Calculated properties

- Al4Se3S (P3m1), zinc-for-aluminum substitution (site 1 of 4), 1 in 16: PBE+D3(BJ) (remark: doubtful: the moment doesn't fit the electron count, so bands are partly filled on this k-mesh) net spin moment of the cell 0.561 μB, largest spin moment on one atom 0.049 μB
- barium hexaboride (Pm-3m), cesium-for-barium substitution, 1 in 4: GGA-PBEsol (remark: doubtful) net spin moment of the cell 0.492 μB, largest spin moment on one atom 0.005 μB
- CaNi2O4 (C2/c), neutral vacancy on the nickel sublattice, 28-atom cell: GGA-PBEsol net spin moment of the cell 1.999 μB, largest spin moment on one atom 0.671 μB
- Na4SeSO8 (F222), Cl substituting for O (4-fold site), 1 in 16: r²SCAN net spin moment of the cell 1 μB, largest spin moment on one atom 0.216 μB
- 2H-molybdenum diselenide (P63/mmc), neutral molybdenum antisite on the selenium site, 24-atom cell: DFT-LDA net spin moment of the cell 2 μB, largest spin moment on one atom 1.451 μB
- kesterite copper zinc tin sulfide, manganese-for-copper substitution (site 2 of 2), under -0.8% of biaxial strain in the (001) plane, 12.5% Mn: SCAN (remark: doubtful: the moment doesn't fit the electron count, so bands are partly filled on this k-mesh) net spin moment of the cell 4.392 μB, largest spin moment on one atom 4.169 μB
- Si2N2O (Cmc21), C substituting for N, 1 in 12: GGA-PBE net spin moment of the cell 1 μB, largest spin moment on one atom 0.372 μB
- Sn2S3Se (Imm2), arsenic-for-sulfur substitution (site 2 of 3), 1 in 12: r²SCAN (remark: doubtful) net spin moment of the cell 0.332 μB, largest spin moment on one atom 0.091 μB
- In2GaAlO6 (Cm), cadmium-for-indium substitution (4-fold site), 1 in 6: GGA-PBEsol net spin moment of the cell 0.993 μB, largest spin moment on one atom 0.244 μB
- In2GaAsSb2 (Pm), neutral indium antisite on the arsenic site (next to 2 Ga and 2 In), 24-atom cell: GGA-PBEsol (remark: doubtful) net spin moment of the cell 0.202 μB, largest spin moment on one atom 0.045 μB
- MgZn3S4 (P3m1), As substituting for S (site 2 of 4), 6.25% As: optB88-vdW (remark: doubtful: the moment doesn't fit the electron count, so bands are partly filled on this k-mesh) net spin moment of the cell 0.561 μB, largest spin moment on one atom 0.265 μB
- rock-salt MgS (Fm-3m), As substituting for S, 12.5% As: PBEsol+D3 (remark: doubtful) net spin moment of the cell 0.403 μB, largest spin moment on one atom 0.097 μB